Computed values

With PBE0-D3(BJ)//ωB97X-D3(BJ), we obtain for the reaction LuH2(g) + e⁻ → LuH(g) + H⁻(g) (remark: not checked against measurements) a thermodynamic threshold (T = 0 K) of 1.74 eV. With r2SCAN+rVV10, we obtain for wz-ZnO (biaxially strained (-1%) (0001) film, coherent polarization reversal through the layered hexagonal phase) a spontaneous polarization P_s (half the switched charge along c) of 90.0 μC cm⁻², a mean anion displacement between the two polarization states, relative to the cations of 1.322 Å and a path-averaged dynamical charge of the anion of -1.97 e. With HSE, we obtain for lutetium nickel phosphide (LuNiP) [P63/mmc] (crystal structure from r2SCAN) a ρ₀λ product along a (constant mean free path approximation) of 19.4 ×10⁻¹⁶ Ω m², a ρ₀λ product along c (constant mean free path approximation) of 16.9 ×10⁻¹⁶ Ω m² and a ρ_0λ from the directionally averaged conductivity in the constant-mean-free-path approximation of 18.5 ×10⁻¹⁶ Ω m². With PBEsol ΔSCF on r2SCAN+rVV10 geometries, we obtain for an S atom (bonded to 2 C, and to Rh of the surface) of intact adsorbed thiophene on bare Rh(111) slab (adsorbate coverage of 1.01 per nm²) (remark: its lab check passed, but had no case like this; at best metastable, as a reacted form is lower) a binding energy of the S 2p3/2 photoemission line (zero at the Fermi level, calibrated using one measured line) of 163.59 eV. With r2SCAN+rVV10, we obtain for tin-doped tetragonal-phase Hf0.5Zr0.5O2 (P42/nmc), doping level 37.5% of cation sites (fully relaxed, single Sn12Hf10Zr10O64 SQS) an effective coordination number of oxygen of 3.0 and an average bond length of O of 2.099 Å. With transition-state theory on optB88-vdW//r2SCAN+rVV10, we obtain for the reaction [C2H3O2]* + Hf(NMe2)4 → NMe2* + [C2H3O2]Hf(NMe2)3* (Hf(NMe2)4 = tetrakis(dimethylamido)hafnium) at a full inhibitor layer of acetic acid (bound by AcOH → C2H3O2* + ½ H2; 7.6 per nm²), less one molecule per cell, on bare Ru(0001) (1.57 nm² cell, gas at 10 Pa) (remark: not checked against measurements; with estimated vibrations) a log10[k(250 °C)/s⁻¹] for the adsorbed precursor state reacting of -11.7. Calculations on a Ga atom (bonded to 4 O; 2.06 Å from the defect) at an O vacancy holding one H (charge +1; as H on metal; the missing O was bonded to 2 Ga and 1 Zn; nearest metals Ga at 1.8 Å, Ga at 2.1 Å, Zn at 2.7 Å, In at 3.6 Å and In at 3.9 Å) in low-density non-crystalline InGaZnO4 (mass density 5.24 g/cm³) with LAK on r2SCAN geometries (remark: such values missed their lab check; a learned potential made the glass) yield a NQCC C_Q for Ga-71 of 48.8 MHz. With ωB97M-V//ωB97X-D3(BJ), we obtain for the gas-phase ion-pair formation e⁻ + acnac → CH3NCCHC(O)CH3⁺ + CH3⁻ + e⁻ (parent molecule: the neutral radical of the 4-methylamino-3-penten-2-onato ligand) (remark: not checked against measurements) a thermodynamic threshold (T = 0 K) of 9.63 eV. Calculations on an O atom (bonded to 2 Ga and 1 Zn; 3.22 Å from the defect) at an O vacancy (charge 0; the missing O was bonded to 1 Ga and 3 Zn; nearest metals Zn at 1.5 Å, Zn at 1.6 Å, Zn at 1.6 Å, Ga at 2.7 Å and In at 3.5 Å) in amorphous In-Ga-Zn oxide (In:Ga:Zn = 1:2:1) with r²SCAN (remark: such values missed their lab check; a learned potential made the glass) yield a ¹⁷O quadrupolar coupling constant C_Q of 5.31 MHz and an electric field gradient asymmetry parameter of 0.61. Calculations on the V(O)–V(O) center in monoclinic HfO2 (energetically preferred configuration in each charge state) with HSE (remark: not checked against measurements) yield an Ω_rel for q = +1 with E_F at the valence-band maximum of -2.7 Å3 and a relaxation volume for q = +1, E_F at the CBM of -2.7 Å3. Calculations on the wet-etch step in which aqueous OH⁻ breaks the Si(OH)-Si dimer backbond of the H-capped Si9 cage cut from Si(100) (plus 3 explicit H2O, etchant conc. 1 M, proceeding associatively) with PBE0-D3(BJ)/SMD//B3LYP-D4 (remark: this method missed its lab check) yield a free energy of the product complex with respect to the isolated reactants at 25 °C of -78.7 kJ/mol. Calculations on an isolated copper adatom on a two-layer pseudomorphic copper film on the (0001) surface of cobalt with r2SCAN+rVV10 (remark: this method missed its lab check on metal adatoms; the added element's arrangement is assumed) yield an adsorption energy relative to the free atom (negative = bound) of -3.131 eV. Calculations on P(O) in alpha-quartz SiO2 (μ_tot(q = 0) = 1 μB, μ_tot(q = -1) = 0 μB) with HSE (remark: such barriers missed their lab check, and real ones can be far lower) yield a classical electron trapping barrier from configuration-coordinate potential energy curves, defect charge 0 before capture of 0.97 eV and a nonradiative electron capture barrier in the Marcus approximation, charge state 0 before capture of 0.90 eV. With transition-state theory on optB88-vdW//r2SCAN+rVV10, we obtain for the reaction Hf(OtBu)4 → HfC16H36O4(H)* (in which the surface's O-H bond parts, with what it took from the surface in brackets; Hf(OtBu)4 = tetrakis(tert-butoxo)hafnium) on native oxide of molybdenum, modeled as amorphous MoO3 with 4.1 OH per nm² (supercell area 1.46 nm², p_gas = 10 Pa) (remark: r2SCAN+rVV10 missed its lab check on sticking probabilities; no saddle was found; one patch of a glass that a learned potential made; the product can fall back, so it assumes a further step that takes 1 s) a log10(net TOF / s⁻¹) at 150 °C, without competing reactions of 4.1, a log10(net TOF / s⁻¹) at 250 °C, without competing reactions of 4.0, a log10(net TOF / s⁻¹) at 350 °C, without competing reactions of 1.8 and a log10(net TOF / s⁻¹) at 450 °C, without competing reactions of -0.8. Calculations on Mo(CO)6 adsorbed on a full inhibitor layer of butanoic acid (bound by nPrCOOH + NH2* → C4H7O2* + NH3; 4.3 per nm²), less one molecule per cell, on amorphous Si3N4 with 4.3 NH2 and 4.3 NH per nm² (1.16 nm² cell) with rev-vdW-DF2//r2SCAN+rVV10 (remark: not checked against measurements; one patch of a glass that a learned potential made; the slab has a lower form) yield a molecular adsorption energy (negative if bound) of -0.54 eV. With harmonic transition-state theory on rev-vdW-DF2, we obtain for the reaction CCC* → C2* + C* on Ni/Si-terminated NiSi(111) (remark: this method missed its lab check on barriers; a much lower path may exist) a base-10 logarithm of the forward reaction rate constant in s⁻¹ at 200 °C of -8.4, a base-10 logarithm of the forward reaction rate constant in s⁻¹ at 300 °C of -4.6 and a base-10 logarithm of the forward reaction rate constant in s⁻¹ at 400 °C of -1.9. Calculations on substitutional Cr on the Ga site at the Ga-core 90° Shockley partial in gallium arsenide (GaAs) [F-43m] (Burgers vector 1/6⟨112⟩, line along ⟨110⟩, glide plane (111), core structure: glide set, with the double-period reconstruction, one defect per 16.0 Å of line) with HSE06 on r2SCAN geometries (remark: the same calculation in r2SCAN missed its lab check in Si; includes the potential of a charged line, which depends on the cell) yield a binding energy to the dislocation (positive = attractive) at a Fermi level 0.45 eV above the VBM of 1.00 eV and a binding energy to the dislocation (positive = attractive) at a Fermi level 1.19 eV above the VBM of 0.50 eV. Calculations on gas-phase negative ion formation via e⁻ + InFCl2 → InFCl⁻ + Cl with PBE0-D3(BJ)//ωB97X-D3(BJ) (remark: not checked against measurements) yield a thermodynamic threshold (T = 0 K) of 0.41 eV. With r2SCAN+rVV10 on r2SCAN geometries, we obtain for Bi interstitial in carbon-doped oxide (SiCOH) with CH3:Si = 2:3 (total charge +1, E_F halfway between the band edges, sample mean over cells with the metal at each cell's lowest-energy site) (remark: not checked against measurements; the glass is a bond-switching model) an E_sol (ref. bulk Bi) of 2.59 eV and a solution energy relative to a free Bi atom of 0.05 eV. Calculations on tetragonal (P42/nmc) HfO2 with Sn on 6.25% of the cation sites (clamped to the polar phase's (111) plane at -2% biaxial strain, in its own lowest orientation, one quasi-random Hf30Sn2O64 cell) with GGA-PBEsol (remark: the same calculation in r2SCAN+rVV10 missed its lab check; the tetragonal cell is distorted, and is tetragonal only on average) yield an ε_r^S (static, mean) of 23.4, a static κ normal to the film at fixed strain, fourfold axis about 55° off the film normal of 17.9, a lowest principal static κ at fixed strain of 16.5, an intermediate principal static dielectric constant (strain-clamped) of 21.7 and a largest principal static ε_r at constant strain of 32.0. Calculations on the reaction TiI4(g) + 10/3 SiH3CH3(g) → TiSi2(s) + 4/3 SiI3CH3(g) + 4 H2(g) + 2 CH4(g) with CCSD(T) with measured sublimation enthalpies and rev-vdW-DF2's formation energy of the solid yield a change in enthalpy on reaction, ΔH, at 298 K of -1.49 eV. With r2SCAN+rVV10, we obtain for B-substituted wurtzite GaN (4.17% cation-site substitution) (uniform switching path through layered-hexagonal, (0001) film, ε_biax = +1%, one quasirandom Ga46B2N48 cell) (remark: not checked against measurements) a ferroelectric switching barrier of 496.5 meV per formula unit and an end-point energy difference of the switching path (final minus initial) at fixed dopant arrangement of 0.0 meV per formula unit. With LC-ωPBE-D3(BJ)/SMD//B3LYP-D4, we obtain for the aqueous cleavage of the Si-Br bond of SiH2(SiH3)-Br (a cluster model of silicon after a halogen's etch) by HF (3 further explicit waters, etchant at 1 mol/L, associative path) (remark: this method missed its lab check; no saddle was found, so a constrained structure stands in for it) a ΔG‡(TS2) with respect to the separated reactants for Si–Br bond scission at 25 °C of 35.6 kJ/mol. With HSE06 ΔSCF on r2SCAN+rVV10 geometries, we obtain for a C atom (in C7H9Ru; bonded to 3 H and C) of the adsorbed product of the step O-H* + Ru(EtCp)2 → O-Ru(EtCp)* + EtCpH on hydroxylated α-Al2O3(0001), with 15.3 bridging OH per nm² (coverage 0.73 per nm²) (remark: not checked against measurements; the product may have lower forms) a core-level C 1s binding-energy shift (relative to C bonded to 3 H and C in gaseous Ru(EtCp)2) of -0.99 eV. Calculations on the third transition state in the aqueous cleavage of the Si-Si bond of SiH2(SiH3)-SiH3 (a cluster model of silicon) by water (helped by NH3) (3 further explicit waters, etchant at 1 mol/L, associative path; at this point: H transfer) with B3LYP-D4/C-PCM yield a distance between the central Si and the leaving Si of 4.166 Å and an imaginary frequency magnitude of 722 cm⁻¹. Calculations on the surface reaction CNH_ads → NH_ads + C_ads over Ni(111) with RPBE//rev-vdW-DF2 yield a barrier height from the adsorbed reactant to the transition state of 1.88 eV. Calculations on Ag(Ta) in tantalum silicide (TaSi2) [P6222] with r²SCAN yield a Bader charge on Ag of -0.14 e, an Ag site moment, m(Ag) of 0.0 μB, an Ω_rel of 3.3 Å3, a nearest Ag–Si separation of 2.64 Å and a nearest Ag–Ta separation of 3.24 Å. With ωB97M-V/SMD//B3LYP-D4, we obtain for the aqueous cleavage of the B-O bond of B(OH)2-OSi(OH)3 (a cluster model of borosilicate glass) by water (3 further explicit waters, in pure water, associative path) (remark: this method missed its lab check) a Gibbs free energy barrier at 25 °C (largest rise from the reactants or any preceding minimum) of 55.4 kJ/mol and a log10 of the Eyring rate constant per bond (s⁻¹) in pure water at 25 °C of 3.1. Calculations on a Ga atom (bonded to 4 O; 3.26 Å from the defect) at an O vacancy holding one H (charge +1; as H on metal; the missing O was bonded to 3 Ga; nearest metals Ga at 1.8 Å, Ga at 2.0 Å, Ga at 2.1 Å, Ga at 2.8 Å and Ga at 3.4 Å) in amorphous In-Ga-Zn-O (In:Ga:Zn = 1:4:1) with r²SCAN (remark: not checked against measurements; a learned potential made the glass; without the cell's charged background, about 0.2 eV higher per unit of positive charge; with the core hole its sign may differ) yield an initial-state contribution to the Ga 1s binding energy shift from the average over Ga atoms in the defect-free film of 0.12 eV and a change in the atom's initial-state Ga 1s binding energy on introducing the defect of -0.26 eV. Calculations on gaseous Fe(CO)(NO) (name: carbonyl(nitrosyl)iron) with ωB97X-D3(BJ) yield a ZPVE of 0.392 eV, a lowest vibrational frequency in the harmonic approximation of 66 cm⁻¹ and a harmonic wavenumber of the highest-frequency mode of 2113 cm⁻¹. With ωB97M-V/SMD//B3LYP-D4 with no outer waters, we obtain for the neutral complex [MoF6(H2O)] in water (capped trigonal prismatic, singlet) a Mo charge in Knizia's intrinsic atomic orbital scheme of 2.36 e, a mean IAO ligand charge ⟨q(F)⟩ of -0.43 e, an IAO charge on the water ligand of 0.23 e and a q_IAO(most positive H) of 0.449 e. With rev-vdW-DF2, we obtain for an ordered monolayer of the thiol C12H26S (R-SH → RS* + ½ H2, R = dodecyl) on adsorbate-free Au(111) surface (coverage 4.58 molecules nm⁻², 1 per surface cell) (remark: this kind of calculation missed its lab check; without the metal adatoms that real thiolates bind; without the herringbone reconstruction) a monolayer thickness (top atom of the uncoated surface to top atom of the molecules, excluding H) of 14.2 Å.